Simulation summary

r²SCAN+rVV10 on rev-vdW-DF2 geometries predicts that an ordered monolayer of the carboxylic acid C13H23F3O2 (R-COOH → RCOO* + ½ H2, R = 12,12,12-trifluorododecyl) on clean Ru(0001) (1-molecule cell, 3.17 molecules/nm²) (remark: this kind of calculation missed its lab check; such changes were mostly too negative) has a ΔΦ of -0.21 eV.

rev-vdW-DF2 predicts that an ordered monolayer of the carboxylic acid C13H10O2 (R-COOH → RCOO* + H*, R = biphenyl-4-yl, H* on a surface anion) on bare α-Al2O3(0001) (2.56 molecules per nm², 1 per cell) (remark: this kind of calculation missed its lab check; such changes were mostly too negative) has a work function shift ΔΦ on coating (vacuum-level step, excluding band bending) of -1.43 eV.

optB88-vdW on rev-vdW-DF2 geometries gives an ordered monolayer of the carboxylic acid C19H38O2 (R-COOH → RCOO* + ½ H2, R = octadecyl) on bare Cu(111) (4.55 molecules per nm², 1 per cell) (remark: this kind of calculation missed its lab check; such changes were mostly too negative; noisy by about 0.05 eV) a ΔΦ of -1.10 eV.

optB88-vdW on rev-vdW-DF2 geometries predicts that an ordered monolayer of the phosphonic acid C8H19O3P (R-PO(OH)2 → RPO3H* + ½ H2, R = octyl) on bare Ag(111) (3.97 molecules per nm², 2 per cell) (remark: this kind of calculation missed its lab check; such changes were mostly too negative; noisy by about 0.05 eV) has a ΔΦ of -0.52 eV.

optB88-vdW on rev-vdW-DF2 geometries predicts that an ordered monolayer of the phosphonic acid C12H27O3P (R-PO(OH)2 → RPO3* + H2, R = dodecyl) on bare TiN(100) surface (2-molecule cell, 4.48 molecules/nm²) (remark: this kind of calculation missed its lab check; such changes were mostly too negative; noisy by about 0.05 eV) has a ΔΦ of 1.86 eV.

r²SCAN+rVV10 on rev-vdW-DF2 geometries gives an ordered monolayer of the aminosilane C15H36N2Si (O-H* + R-SiMe2(NMe2) → O-SiMe2R* + HNMe2, R = 11-aminoundecyl) on α-cristobalite SiO2(101) with 4.9 single silanols per nm² (2.45 molecules per nm², 2 per cell) (remark: this kind of calculation missed its lab check; such changes were mostly too negative) a work function shift ΔΦ on coating (vacuum-level step, excluding band bending) of -1.52 eV.

rev-vdW-DF2 predicts that an ordered monolayer of the amine C6H7N (R-NH2 → RNH2*, R = phenyl) on bare Cu2O(111) surface (3-molecule cell, 4.84 molecules/nm²) (remark: this kind of calculation missed its lab check; such changes were mostly too negative; a non-stoichiometric surface may be more stable; not every molecule is bonded to the surface; includes a rearrangement of the surface) has a work function shift ΔΦ on coating (vacuum-level step, excluding band bending) of -1.66 eV.

r²SCAN+rVV10 on rev-vdW-DF2 geometries gives an ordered monolayer of the alcohol C8H18O (R-OH → RO* + ½ H2, R = octyl) on clean Co(0001) (2-molecule cell, 5.44 molecules/nm²) (remark: this kind of calculation missed its lab check; such changes were mostly too negative) a ΔΦ of -2.15 eV.

rev-vdW-DF2 predicts that an ordered monolayer of the thiol C11H22S (R-SH → RS* + ½ H2, R = undec-10-enyl) on clean Mo(110) (1-molecule cell, 4.77 molecules/nm²) (remark: this kind of calculation missed its lab check; such changes were mostly too negative) has a ΔΦ of -1.70 eV.

BEEF-vdW on rev-vdW-DF2 geometries gives an ordered monolayer of the carboxylic acid C9H18O2 (R-COOH → RCOO* + H*, R = octyl, H* on a surface anion) on pristine anatase TiO2(101) (2-molecule cell, 5.17 molecules/nm²) (remark: this kind of calculation missed its lab check; such changes were mostly too negative) a work function shift ΔΦ on coating (vacuum-level step, excluding band bending) of -1.00 eV.

optB88-vdW on rev-vdW-DF2 geometries gives an ordered monolayer of the carboxylic acid C3H6O2 (R-COOH → RCOO* + ½ H2, R = ethyl) on clean W(110) (1-molecule cell, 4.72 molecules/nm²) (remark: this kind of calculation missed its lab check; such changes were mostly too negative; noisy by about 0.05 eV) a ΔΦ of -2.09 eV.

rev-vdW-DF2 predicts that an ordered monolayer of the thiol C2H6S (R-SH → RS* + H*, R = ethyl, H* on a surface anion) on bare monoclinic HfO2(001) substrate (2-molecule cell, 2.53 molecules/nm²) (remark: this kind of calculation missed its lab check; such changes were mostly too negative) has a work function shift ΔΦ on coating (vacuum-level step, excluding band bending) of -0.89 eV.